HfTa2C3 in Immm
functional: r²SCAN
phonon cutoff energy: 88 meV

Sc4RuZnGa2 in R-3m
functional: r²SCAN
phonon cutoff energy: 36 meV

MgPtZn2 in I4/mmm
functional: r²SCAN
phonon cutoff energy: 38 meV

Hf2PdSb3 in P-4m2
functional: r²SCAN
phonon cutoff energy: 23 meV